Simulation summary

amorphous InGaZnO₄ cooled from the melt at 270 K/ps, Ga atom (bonded to 4 O; 2.74 Å from the defect) at an O vacancy holding one H (charge +1; as H on metal; the missing O was bonded to 2 In and 2 Zn; nearest metals Zn at 1.8 Å, Zn at 1.8 Å, In at 2.6 Å, In at 2.7 Å and Ga at 2.8 Å) | r²SCAN (remark: such values missed their lab check; a learned potential made the glass) | nuclear quadrupole coupling constant C_Q of ⁷¹Ga -11.9 MHz | quadrupolar asymmetry parameter η_Q 0.52
*CH₃C(CH₃)O + *O → *CH₃C(CH₂)O + *OH on Cu(111) | rev-vdW-DF2 | C-H bond length in the transition state (breaking bond) 1.34 Å | forming H-O bond distance at the TS 1.28 Å | imaginary frequency of the transition state (magnitude, rigid slab) 1089 cm^-1 | net Bader charge of the adsorbate at the transition state -1.07 e | change in forward activation energy on including zero-point energy -0.12 eV
gas-phase dissociation RhMeF⁻ → RhF⁻ + CH3 | ωB97M-V//ωB97X-D3(BJ) (remark: not checked against measurements; a ground state's spin is unsure) | dissociation energy (T = 0 K) 3.03 eV
a-SiO₂ with a surface OH coverage of 4.1 per nm², reaction [C4H9O3P]H* + Hf(NEtMe)4 → [C4H9O3P]Hf(NEtMe)3* + HNEtMe (Hf(NEtMe)4 = tetrakis(ethylmethylamido)hafnium) at a full inhibitor layer of butylphosphonic acid (bound by BuPO3H2 + OH* → PC4H10O3* + H2O; 3.4 per nm²), in-plane cell area 1.45 nm², pressure of the gas 10 Pa | transition-state theory on r²SCAN+rVV10 (remark: not checked against measurements; a chelated product may be lower; from a constrained structure, not a true saddle; one patch of a glass that a learned potential made; the slab has a lower form; the top may be a constrained point on the way into the layer; with estimated vibrations) | base-10 logarithm of the per-site net rate in s⁻¹ at 150 °C, assuming no competing reactions -4.5 | base-10 logarithm of the per-site net rate in s⁻¹ at 250 °C, assuming no competing reactions -5.1 | base-10 logarithm of the per-site net rate in s⁻¹ at 350 °C, assuming no competing reactions -5.5
AuSb2 in Pa-3, r2SCAN structure | r²SCAN + Boltzmann transport with a constant mean free path (remark: not checked against measurements) | [ρ(B) − ρ(0)]/ρ(0) (orbital, B ⊥ J, mean of three axes, Bλ = 100 T nm) 1.8 % | [ρ(B) − ρ(0)]/ρ(0) (orbital, B ⊥ J, mean of three axes, Bλ = 1000 T nm) 41 % | orbital Δρ_∥/ρ_0 averaged over three axes at Bℓ = 100 T·nm 1.0 % | orbital Δρ_∥/ρ_0 averaged over three axes at Bℓ = 1000 T·nm 23 %
4H-silicon carbide in P6₃mc, no. 186, complex formed by substitutional B on the C site and substitutional B on the C site, 4H polytype, charge +1, spin 1/2, on the quasi-cubic site of C and the quasi-cubic site of C, about C1 symmetry, nucleus: C with 4 Si at 1.84 to 1.91 Å, 3.12 Å from the atom with the most spin | r²SCAN on HSE06 geometries (remark: probably depends on the cell's size) | spin density integrated over the atom's Voronoi cell 0.044 electrons
amorphous Si3N4 with 4.3 NH2 and 4.3 NH per nm², (1-ethyl-1,4-cyclohexadiene)(ethylbenzene)ruthenium adsorbed, 1.16 nm² cell, gas at 10 Pa | transition-state theory on rev-vdW-DF2//r²SCAN+rVV10 (remark: not checked against measurements; crowded by its periodic images; one patch of a glass that a learned potential made; the slab has a lower form) | log10(equilibrium coverage) of the molecularly adsorbed species at 250 °C, as a fraction of sites and with reactions neglected -6.6
a-In-Ga-O (cation ratio In:Ga = 3:1), In atom (bonded to 5 O at 2.08 to 2.22 Å), defect-free quenched configuration #1 | r²SCAN with semicore states (remark: such values missed their lab check, which had only other elements; a learned potential made the glass) | ¹¹⁵In quadrupolar coupling constant C_Q -283 MHz
gaseous IrF4, name: iridium tetrafluoride | binary-encounter-Bethe (BEB) theory on Hartree-Fock orbitals with an ωB97M-V threshold (remark: not checked against measurements; Hartree-Fock's electronic state may differ from DFT's) | maximum total electron-impact ionization cross section 7.47 Å² | electron energy at the ionization cross section maximum 122 eV
a-InGaZnO (In:Ga:Zn = 1:1:4), mean spectrum of 8 random O atoms, undefected host, quenched structure no. 4, broadening width 1 eV, energies corrected to reproduce the experimental peak in ZnO | r²SCAN with half a core hole (remark: such values missed their lab check; a learned potential made the glass) | E_onset (O K-edge, σ = 0.25 Mb) 531.67 eV | spectral centroid E_c of the oxygen K-edge absorption in the range 528 to 548 eV 538.67 eV | energy of the sole O K-edge XANES peak 537.0 eV
gas-phase oxidative addition of NH₃ to MoBr₄ to form MoH(NH₂)Br₄ | ωB97M-V//ωB97X-D3(BJ) (remark: this method missed its lab check on activation energies) | ΔH‡(298 K) relative to separated reactants on the singlet surface 174.0 kJ mol⁻¹
polar o-phase of ZrO₂ (Pca2₁), (111) film, +2% epitaxial strain | r²SCAN+rVV10 | ECN of Zr 6.6 | mean Zr bond length 2.155 Å | ECN of O 3.4 | mean O bond length 2.155 Å
TiO₂ in the rutile structure with Si occupying 1 of the Ti sites in 8 formula units, (110)-oriented P1 film, biaxial misfit strain u_m = +2%, parent rutile cell axes ordered a ≤ b | GGA-PBEsol (remark: the same calculation in r2SCAN+rVV10 missed its lab check; functionals disagree on how polar it is; for one orientation of the dopants; the cell is polar, so this may be a frozen ferroelectric's response; r2SCAN+rVV10 missed a lab check of how strain shifts anatase's soft mode; undoped rutile TiO2 comes out much too soft) | soft-mode frequency along the a axis 151 cm^-1 | frequency of the b-polarised soft phonon 107 cm^-1 | frequency of the soft mode polarized along c 34 cm^-1 | fraction of the a-axis ionic permittivity due to the soft mode 0.11 | fraction of the b-axis ionic permittivity due to the soft mode 0.38 | ratio of the soft-mode dielectric strength to the ionic permittivity along c 0.27
the gas-phase dissociative electron attachment e⁻ + Mo(SiH3)F5 → Mo(SiH3)F4⁻ + F | ωB97M-V//ωB97X-D3(BJ) (remark: not checked against measurements) | thermodynamic energy threshold E_thr at 0 K 0.16 eV
a-In-Zn-O (cation ratio In:Zn = 5:1), O atom (bonded to 2 In and 2 Zn; 2.93 Å from the defect) at an O vacancy (charge +2; the missing O was bonded to 4 In; nearest metals In at 2.1 Å, In at 2.2 Å, In at 2.4 Å, In at 2.8 Å and In at 3.6 Å) | r²SCAN (remark: not checked against measurements; a learned potential made the glass; without the cell's charged background, about 0.2 eV higher per unit of positive charge; with the core hole its sign may differ) | initial-state oxygen 1s core-electron binding energy minus its mean value in the film without defects 0.03 eV | initial-state O 1s core-level shift (CLS) from the same atom's binding energy in the pristine structure -0.03 eV
RuCl2(CO) adsorbed on Ru(0001) precovered with 5.9 Cl per nm², 1.02 nm² cell | rev-vdW-DF2 (remark: an adsorbed state may be short-lived) | shortest Ru(adsorbate)–Ru(surface) bond length 2.45 Å | nearest surface Ru distance from adsorbate Cl 2.39 Å | d_Ru–C of the adsorbed species 1.84 Å | d_C–O of the adsorbed species 1.16 Å | longest Ru-Cl bond length in the adsorbate 2.35 Å
the gas-phase abstraction SiH2Cl2 + H → SiH2Cl + HCl | CCSD(T)//ωB97X-D3(BJ) | ΔH_rxn at 298 K 30.2 kJ mol⁻¹
single Ga-for-Ru substitution 4.2 Å under the mixed Al–Ru termination of RuAl(110) | r²SCAN+rVV10 on rescaled rev-vdW-DF2 geometries (remark: the same calculation in rev-vdW-DF2 missed its lab check on pure metals; the slab may have a lower magnetic state) | substitution energy of Ga for Ru (Ga referenced to gas-phase GaH₃ minus 3/2 H₂, Ru to solid Ru) -1.10 eV
HfO2 in Pca21, P on O's site, on the 4a site with 3 Hf + 1 O neighbours at a mean 2.21 Å | r²SCAN | number of unpaired electrons in the +7 charge state 0.0 | number of unpaired electrons in the +3 charge state 0.0 | number of unpaired electrons in the +1 charge state 0.0 | number of unpaired electrons in the 0 charge state 1 | number of unpaired electrons in the -1 charge state 0.0 | on-site magnetic moment of P in the 0 charge state, integrated over the PAW sphere 0.35 μB
initially bare Pd(110), after adsorbing 7.0 Cl per nm², removal of one surface atom as Pd(g), 0.86 nm² cell | RPBE//r²SCAN+rVV10 (remark: not checked against measurements; an upper bound; its electronic state is in doubt; r2SCAN+rVV10's magnetism here may be an artefact) | E_rem, lowest value among the sites found, any ligands sourced from the surface 3.10 eV
Σ49 (853)[-111] symmetric tilt grain boundary in diamond-cubic Si | HSE (remark: not checked against measurements; a lower structure may exist; may depend on the cell's size) | grain boundary energy 0.879 J/m²
aluminum nitride (AlN) in P6₃mc, no. 186, Ti solute atom at an Al lattice site near the I1 SF on (0001), net charge +1 e | r²SCAN | Q_Bader(Ti), site nearest the fault plane 2.05 e | d_min(Ti–X) at the site nearest the fault plane, X = any neighboring atom 1.914 Å | Bader charge of Ti far from the fault 2.05 e | shortest interatomic distance to Ti at a site far from the fault 1.916 Å
SiBCN glass (H atomic fraction 8%, model stoichiometry Si₂₈B₂₄N₅₄C₈H₁₀), reaction Si-N + NH3 → Si-NH2 + H-N of one molecule with one Si-N bond, at one 1.84 Å bond picked for a low transition state and for a low product, with the attacked Si bonded to 4 N, and the leaving N to 3 Si at angles of 108° and 129° to the bond, in the product | r²SCAN+rVV10 (remark: the glass is a bond-switching model) | distance of the departing nitrogen atom from the attacked silicon atom 3.23 Å | distance of the molecule's nitrogen atom from the attacked silicon atom 1.72 Å | distance d(N–H) between the molecule's N and the H being transferred 1.93 Å | distance between the leaving N and the transferred H 1.02 Å
second transition state in the aqueous cleavage of the Si-Si bond of Si(SiH3)2(OH)-SiH3 (a cluster model of silicon) by water (helped by F⁻), 3 further explicit waters, etchant at 1 mol/L, direct path with no adduct; at this point: H transfer | ωB97M-V/SMD//B3LYP-D4 | central Si atomic charge (IAO) 1.05 e | IAO-derived partial atomic charge on the Si being displaced -0.02 e
reaction CHI₃(g) + e⁻ → CI₃⁺(g) + H⁻(g) + e⁻ | ωB97M-V//ωB97X-D3(BJ) (remark: not checked against measurements) | thermodynamic energy threshold E_thr at 0 K 10.67 eV
tausonite (strontium titanate), substitutional In on the Ti site | r²SCAN | QTAIM charge of the In atom with the defect in the -1 charge state 2.00 e
anatase TiO₂:Al (2 Al replacing Ti, 1 O vacancy, 8-formula-unit cell), lowest arrangement found, (101) film at -2% biaxial strain, space group P-1 | GGA-PBEsol (remark: not checked against measurements; the anatase cell is partly reconstructed; functionals give different space groups; for one orientation of the dopants) | min. optical phonon freq. at Γ (23 atoms/cell, no NAC) 56 cm^-1 | ω_max(Γ) (optical modes, 23-atom cell, no LO-TO splitting) 935 cm^-1
YPdPb in P-62m, r2SCAN structure | r²SCAN | product of bulk resistivity and electron mean free path for current along a, with constant mean free path 54.5 ×10⁻¹⁶ Ω m² | ρλ along the c axis at constant λ 13.0 ×10⁻¹⁶ Ω m² | ρλ (constant λ, from direction-averaged σ) 26.4 ×10⁻¹⁶ Ω m²
gaseous MnMe(CO)4⁺, quartet, cation of: tetracarbonyl(methyl)manganese | ωB97X-D3(BJ) (remark: a ground state's spin is unsure) | Hirshfeld charge q(Mn) 0.21 e | Hirshfeld partial charge on the methyl (Me) ligand -0.06 e | minimum Hirshfeld charge on a single CO ligand 0.18 e | highest net charge on an individual carbonyl ligand from Hirshfeld population analysis 0.24 e | Hirshfeld spin population on the Mn atom 2.96 | Hirshfeld-partitioned spin population of the methyl fragment -0.09
aqueous cleavage of the Si-O bond of SiH-O at a corner of the cage Si4O6, whose other corners bear H (a cluster model of hydrogen silsesquioxane) by OH⁻, 3 additional explicit water molecules, 1 M etchant, associative mechanism | r²SCAN-D4/SMD//B3LYP-D4 (remark: this method missed its lab check; rough, as its top isn't a saddle) | Gibbs free energy barrier at 25 °C (largest rise from the reactants or any preceding minimum) 40.2 kJ mol⁻¹ | log10 k (Eyring, per bond, k in s⁻¹, 25 °C, 1 M etchant) 5.8
diamond-cubic germanium in Fd-3m, no. 227, complex formed by In on a lattice site and interstitial H, at the measured lattice, charge 0, Cs symmetry, local vibrational mode: the 3rd highest of 3, a bend or wag of H across its bonds to Ge and In | GGA-PBEsol (remark: the cell may be too small) | harmonic mode frequency ω (64-site supercell, Brillouin zone sampled at one point) 357 cm^-1
Y₃AlC₃ in Pmma, no. 51, r2SCAN cell and atomic positions, with c > a > b | r²SCAN + spin-orbit coupling + Boltzmann transport with a constant mean free path (remark: not checked against measurements; without dispersion, so weakly bound layers or chains may lie too far apart) | [ρ(B) − ρ(0)]/ρ(0) (orbital, B ⊥ J, mean of three axes, Bλ = 100 T nm) 0.96 % | [ρ(B) − ρ(0)]/ρ(0) (orbital, B ⊥ J, mean of three axes, Bλ = 1000 T nm) 36 % | orbital Δρ_∥/ρ_0 averaged over three axes at Bℓ = 100 T·nm 0.28 % | orbital Δρ_∥/ρ_0 averaged over three axes at Bℓ = 1000 T·nm 6.3 %